DFT results

Mg$_6$Te$_5$Se in P31m was studied in DFT (PBEsol), where its heat of formation equals -0.88 eV/atom.
Within DFT (PBE), K$_2$LiP in Cmcm is found to have a heat of formation of -0.40 eV/atom.
Within MACE-MPA-0 (machine-learned potential), Ga$_3$Sc$_2$AlP$_5$N in P31m is found to have a heat of formation of -0.52 eV/atom.
In$_2$Ga$_4$PSb$_5$ in Pm was studied in DFT (LDA), where its heat of formation equals -0.15 eV/atom.
Within DFT (PBE), Cd5Hg3SSeTe6 in P1 is found to have a heat of formation of -0.35 eV/atom.
Within DFT (PBEsol), Mn$_2$CdSi in P4/mmm is found to have a heat of formation of -0.03 eV/atom.
Within DFT (r2SCAN), Hf$_2$ZrTiO$_8$ in P2/m (remark: doubtful: it includes the strain energy of another functional's geometry) is found to have a heat of formation of -3.70 eV/atom.
A sheet of Al5GaSe6 was studied in DFT (PBEsol) (remark: doubtful: it includes the strain energy of another functional's geometry), where its heat of formation equals -0.64 eV/atom.